Calculated properties

CoAuSe2Br4 [P21] was studied in r²SCAN+rVV10, where its density equals 6.12 g/cm^3, its E_hull (compound itself excluded from the hull) equals 90 meV per atom and its cohesion energy equals 2.76 eV/atom. CoFeTi2O6 [R3] was studied in PBE, where its density equals 4.88 g/cm^3, its E_hull (compound itself excluded from the hull) equals 87 meV per atom and its cohesion energy equals 6.08 eV/atom. Within r2SCAN, LuNi4PbB [F-43m] is found to have a density of 10.04 g/cm^3, an E_hull (compound itself excluded from the hull) of 383 meV per atom, a cohesion energy of 4.60 eV/atom and an electronic density of states at the Fermi level N(E_F) of 0.56 per eV per atom. When AgBiS2 (matildite, P-3m1) is measured, the density is 7.07 g/cm³. Within r²SCAN+rVV10, AgBiS2 (silver bismuth sulphide) [R-3m] is found to have a density of 7.23 g/cm^3, an E_hull (compound itself excluded from the hull) of -3 meV per atom and a cohesion energy of 3.30 eV/atom. Within HSE06, K2AuP [Cmcm] is found to have an enthalpy of formation of -0.52 eV/atom. Li2EuAu2 [P-3m1] was studied in PBE, where its density equals 7.86 g/cm^3, its E_hull (compound itself excluded from the hull) equals 124 meV per atom, its cohesion energy equals 2.74 eV/atom and its electronic density of states at the Fermi level N(E_F) equals 0.59 per eV per atom. Within HSEsol, Cs2TlLaI6 [Fm-3m] is found to have a magnetic moment of 0.00 μB/atom. Na2NiFeO4 [P2/c] was studied in r2SCAN, where its density equals 4.60 g/cm^3, its E_hull (compound itself excluded from the hull) equals 41 meV per atom and its cohesion energy equals 4.41 eV/atom. Within r2SCAN, Li3Ni2Sb2 [I-42d] is found to have a density of 5.94 g/cm^3, an E_hull (compound itself excluded from the hull) of 51 meV per atom, a cohesion energy of 3.18 eV/atom and an electronic density of states at the Fermi level N(E_F) of 0.48 per eV per atom. Within PBE, KInTe2 [I-42d] is found to have a theoretical smallest valence-to-conduction band separation at the same k-point of 1.23 eV. In experiments on BiTeI (P3m1), the density is 6.91 g/cm³. Within r²SCAN+D4, BiTeI (bismuth tellurium iodide) [Pnma] is found to have a density of 6.78 g/cm^3 and an E_hull (compound itself excluded from the hull) of 37 meV per atom. Within r²SCAN with spin-orbit coupling, AcTaO4 [I41/a] is found to have a r²SCAN spin-splitting energy ΔE at the VBM of 0.000 meV, an α_R (VBM, r2SCAN) of 0.00 eV Å, a conduction-band-edge spin splitting calculated with r²SCAN of 0.000 meV, a r2SCAN Rashba coefficient α_R at the CBM of 0.00 eV Å and a valley splitting energy at the top of the valence band with the r2SCAN meta-GGA of 0.000 meV. Within r2SCAN, BaSrBr2F2 [P4mm] is found to have an E_hull (compound itself excluded from the hull) of 14 meV per atom. Ti6PbBi [Pm-3] was studied in PBEsol, where its V/N equals 17.9 A^3/atom. ScTiNi2(110) surface [Fm-3m] (NSP calculation) was studied in r2SCAN, where its surface energy σ equals 1.44 J/m^2. U3P2S2 [I-4] was studied in r2SCAN, where its largest atom-resolved magnetic moment equals 2.38 Bohr magnetons, its saturation magnetisation μ_0M_s equals 0.63 T, its unsigned degree of spin polarisation at E_F equals 100 % and its energy gain of the FM state over the most stable alternative spin configuration equals 38 meV per magnetic atom. Within r²SCAN+rVV10, NaFe2OsO6 [R3] is found to have an enthalpy of formation of -1.53 eV/atom. Y5Bi3Br6 [P31m] was studied in PBE, where its enthalpy of formation equals -1.41 eV/atom. Within r2SCAN, Na8Pd9Pb3 [R-3m] is found to have an enthalpy of formation of -0.26 eV/atom. Within r2SCAN, CrMnGaC [R3m] is found to have a density of 6.68 g/cm^3, an E_hull (compound itself excluded from the hull) of 44 meV per atom, a cohesion energy of 4.39 eV/atom and an electronic density of states at the Fermi level N(E_F) of 0.30 per eV per atom. Within PBE, Au2BeZn2 [P-6m2] is found to have a V/N of 15.7 A^3/atom. MgZrPd2 [Fm-3m] was studied in r2SCAN, where its modulus of rigidity (G) equals 39 GPa and its Young's modulus equals 108 GPa. Within r2SCAN, Fe2Pt [I4/mmm] is found to have a density of 12.83 g/cm^3, an E_hull (compound itself excluded from the hull) of 51 meV per atom, a cohesion energy of 5.20 eV/atom and an electronic density of states at the Fermi level N(E_F) of 0.86 per eV per atom. Within r2SCAN, Ba2ScIrO6 [Fm-3m] is found to have a density of 7.47 g/cm^3, an E_hull (compound itself excluded from the hull) of -97 meV per atom, a cohesion energy of 5.85 eV/atom and an electronic density of states at the Fermi level N(E_F) of 0.28 per eV per atom. Within an independent-particle absorption spectrum (r²SCAN+rVV10, shifted to G0W0's gap), Y(BH4)Br2 [I222] (gap: G0W0, wavelength: 589, thickness: 500) is found to have an Abbe value of 42.7. Within r²SCAN+U+rVV10, Cs2Mn3Cl8 [C2/m] is found to have a magnetic moment of 0.00 μB/atom. Bi3Se4Br [P21/m] was studied in r²SCAN+rVV10, where its enthalpy of formation equals -0.49 eV/atom. IrSbP [Pc] was studied in r²SCAN+rVV10, where its theoretical E_gap equals 0.82 eV. Within r2SCAN, Cu2MgSnS4 [I-42m] is found to have a density of 4.01 g/cm^3, an E_hull (compound itself excluded from the hull) of 19 meV per atom and a cohesion energy of 3.80 eV/atom. CsBaNbO4 [P-3m1] was studied in PBE, where its magnetic moment equals 0.00 μB/atom. Within r²SCAN+rVV10, Rb2LiRhBr6 [P-3m1] is found to have a magnetic moment of 0.00 μB/atom. Within r2SCAN, In2CrWO6 [R-3] is found to have a magnetic moment of 0.00 μB/atom.